Compound  Space group  Functional  Mass per unit volume [g/cm^3]
CaBi₅ intermetallic  Cmmm  r2SCAN+rVV10  9.74